Ga7AlAs8 (F-43m), K on Al's site, an ordered alloy / DD-RSH-CAM / nearest-neighbor K-As distance (charge state 0) 2.82 Å / off-center displacement of K (charge state 0) 1.18 Å / nearest-neighbor K-As distance (charge state -1) 2.80 Å / off-center displacement of K (charge state -1) 1.04 Å / nearest-neighbor K-As distance (charge state -2) 2.86 Å / off-center displacement of K (charge state -2) 1.00 Å